Computed values

Within r²SCAN+U+rVV10, FeAgNaCl5 (space group C2/c) is found to have an enthalpy of formation of -1.13 eV per atom. Within DFT (r2SCAN), GaPt4Fe3 (space group Pmmm) is found to have a Ga magnetic moment of -0.05 μ_B. Within hybrid DFT (HSE06), BaGeN2 (space group Cmce) is found to have a calculated energy band gap of 3.41 eV. Mo2InTlO8 (space group Pnma) was studied in DFT (r2SCAN), where its volume equals 16.5 Å³/atom.